Q: What does LAK on r2SCAN geometries give for an O atom (bonded to 3 Ga at 1.87 to 1.91 Å) in amorphous Ga-Zn-O with Ga:Zn = 5:1 (quenched structure 3, no defects) (remark: such values missed their lab check; a learned potential made the glass; the sign means little, as η is near 1)?
A: The NQCC C_Q for ¹⁷O is 3.47 MHz.

Task: estimate the HSE06 on r2SCAN geometries result for an O atom (bonded to 3 Ga; 2.71 Å from the defect) at an O vacancy with two H 3.5 and 4.1 Å away (charge 0; as two H on metals; the missing O was bonded to 1 In and 2 Ga; the metals nearest to the vacant site are Ga at 2.0 Å, In at 2.0 Å, Ga at 2.3 Å, In at 3.0 Å and In at 3.5 Å) in amorphous In-Ga oxide (In:Ga = 1:2) (remark: such values missed their lab check; a learned potential made the glass).
Answer: NQCC C_Q for ¹⁷O 5.04 MHz

Task: estimate the LAK on r2SCAN geometries result for an O atom (bonded to 3 In at 2.08 to 2.24 Å) in amorphous In-Ga-Zn oxide (In:Ga:Zn = 10:1:1) (defect-free, quenched sample 5) (remark: such values missed their lab check; a learned potential made the glass).
Answer: NQCC C_Q for ¹⁷O 5.59 MHz

Q: What does HSE06 on r2SCAN geometries give for an O atom (bonded to 3 Ga; 3.26 Å from the defect) at an O vacancy (charge 0; the missing O was bonded to 2 In, 1 Ga and 1 Zn; nearest metals Zn at 1.4 Å, In at 1.8 Å, In at 2.3 Å, Ga at 2.7 Å and Ga at 3.8 Å) in amorphous indium gallium zinc oxide with an atomic ratio of In:Ga:Zn = 2:3:1 (remark: such values missed their lab check; a learned potential made the glass)?
A: The NQCC C_Q for ¹⁷O is 5.81 MHz.

Q: What does LAK on r2SCAN geometries give for an O atom (bonded to 3 In and 1 Zn; 3.34 Å from the defect) at an O vacancy (charge +2; the missing O was bonded to 4 In; nearest metals In at 2.0 Å, In at 2.3 Å, In at 2.5 Å, In at 2.6 Å and In at 3.1 Å) in amorphous indium gallium zinc oxide with an atomic ratio of In:Ga:Zn = 4:1:1 (remark: such values missed their lab check; a learned potential made the glass; includes a lasting rearrangement of the glass)?
A: The NQCC C_Q for ¹⁷O is 1.02 MHz.

Q: What does LAK on r2SCAN geometries give for an O atom (bonded to 3 In and 1 Zn at 1.94 to 2.52 Å) in amorphous In-Zn-O with In:Zn = 5:1 (quenched structure 6, no defects) (remark: such values missed their lab check; a learned potential made the glass)?
A: The NQCC C_Q for ¹⁷O is 1.74 MHz.

Q: What does LAK on r2SCAN geometries give for an O atom (bonded to 1 In, 1 Ga and 1 Zn; 2.67 Å from the defect) at an O vacancy holding two H (charge +2; as one H on metal and a hydroxyl; the missing O was bonded to 2 Ga and 1 Zn; nearest metals Ga at 1.7 Å, Zn at 2.1 Å, Ga at 2.9 Å, Ga at 3.1 Å and Zn at 3.3 Å) in amorphous indium gallium zinc oxide with an atomic ratio of In:Ga:Zn = 1:2:1 (remark: such values missed their lab check; a learned potential made the glass; includes a lasting rearrangement of the glass)?
A: The NQCC C_Q for ¹⁷O is 5.23 MHz.

Task: estimate the DFT-r2SCAN result for an O atom (bonded to 1 In and 2 Ga; 3.40 Å from the defect) at interstitial H (charge +1; as a hydroxyl; nearest metals Ga at 2.4 Å, In at 2.8 Å, Ga at 2.8 Å, Ga at 3.0 Å and In at 3.1 Å) in amorphous indium gallium zinc oxide with an atomic ratio of In:Ga:Zn = 1:4:1 (remark: such values missed their lab check; a learned potential made the glass).
Answer: NQCC C_Q for ¹⁷O 5.32 MHz and asymmetry parameter of the nuclear quadrupole interaction 0.06